Simulation summary

Crystal, System, Functional, Remark, Result
perovskite-type SrTiO₃ in which barium replaces 1 of the strontium atoms in 4 formula units, "(110) film clamped to the lattice of SrRuO3, space group Pm", DD-PBE0 on r²SCAN+rVV10 geometries, not checked against measurements; functionals give different space groups; for one orientation of the dopants, calculated band gap E_g 3.40 eV
"AbA BaB stacking configuration of the H-WSTe-on-WSe₂ bilayer (S-W-Te, S facing WSe₂)", "stacking order: bottom → top, anions: uppercase, in-plane lattices: strained to match", r²SCAN+rVV10, not checked against measurements, calculated band gap E_g 0.74 eV
polar orthorhombic (Pca21) Hf0.5Zr0.5O2 with Gd on 6.25% of the cation sites and compensating vacancies on 1.56% of the O sites, "(001) film at -1% biaxial strain, one quasi-random Hf15Zr15Gd2O63 cell, lowest unconstrained path found for polarization reversal in 32 formula units", HSE06 on r²SCAN+rVV10 geometries, 4f levels left out, calculated band gap E_g (at the transition state) 5.17 eV
layered hexagonal (held flat) Al0.75Sc0.25N with Si on 6.25% of the cation sites and compensating vacancies on 2.08% of the cation sites, "stress-free, one quasi-random Al32Sc12Si3N48 cell", HSE06 on r²SCAN+rVV10 geometries, this method missed its lab check, calculated band gap E_g (counting any defect levels) 3.19 eV